DFT results

Compound & Space group & Method & Calculated minimum direct band gap [eV] & D_calc [g/cc] & Energy relative to the most stable decomposition products [meV/atom] & observed \\
\hline
KCaF3 & R3c & r²SCAN0 & 10.11 & 2.73 & 11 & KCaF3 (Pnma): band gap = 10.86 eV, density = 2.67 g/cm³ (single crystal, laser host, lightly Yb-doped) \\